DFT results

According to r2SCAN with semicore states, an O atom (bonded to 3 In and 1 Zn at 2.12 to 2.35 Å) in amorphous indium zinc oxide with an atomic In:Zn ratio of 1:1 (sample 3, generated by quenching, no defect introduced) (remark: such values missed their lab check; a learned potential made the glass) has a nuclear quadrupole coupling constant C_Q of ¹⁷O of 3.62 MHz.